Simulation summary

| Formula | Symmetry | Functional | Largest spin moment within a sphere [μB] |
|---|---|---|---|
| VCr3Al2C2 | P3m1 | DFT-r2SCAN | 1.47 |
| TaVO4 | P2/c | r2SCAN+U | 1.53 |
| Cs5Am2S4AtCl8 | Immm | r2SCAN+rVV10 | 5.56 |
| Ti2VAl2 | Amm2 | DFT-r2SCAN | 1.37 |